First-principles data

m-HfO₂, substitutional Sr impurity at the Hf site next to a Li interstitial, charge 0, spin 1/2, about C1 symmetry, nucleus: Sr with 7 O at 2.27 to 2.52 Å, part of the defect, 4.43 Å from the atom with the most spin / PBEsol on HSE06 geometries (remark: this charge is never the stable one; the isotropic part lacks core polarization) / isotropic ⁸⁷Sr hyperfine coupling constant: -8.22 MHz / b(⁸⁷Sr) (hyperfine convention A∥ = a + 2b): -3.28 MHz
ordered Hf₀.₅Zr₀.₅O₂ (Pc, No. 7), substitutional C impurity at the O site next to a substitutional Sr impurity at the Hf site, polar orthorhombic phase, Hf and Zr in alternate (001) planes, charge +1, spin 1/2, on the O site with 2 Hf and 2 Zr at a mean 2.19 Å, about C1 symmetry, nucleus: Sr with 7 O at 2.26 to 3.08 Å, part of the defect, 3.13 Å from the atom with the most spin / r²SCAN on HSE06 geometries (remark: this charge is never the stable one; the isotropic part lacks core polarization) / isotropic ⁸⁷Sr hyperfine coupling constant: 1.03 MHz / b(⁸⁷Sr) (hyperfine convention A∥ = a + 2b): -0.08 MHz
antiferrodistortive SrTiO₃, substitutional Au impurity at the Ti site, charge 0, spin 1/2, about C1 symmetry, nucleus: Sr with 12 O at 2.62 to 2.97 Å, 3.38 Å from the atom with the most spin / r²SCAN on HSE06 geometries (remark: this charge is never the stable one; some of the distortion may be the host's own; the isotropic part lacks core polarization) / isotropic ⁸⁷Sr hyperfine coupling constant: 1.22 MHz / b(⁸⁷Sr) (hyperfine convention A∥ = a + 2b): -0.02 MHz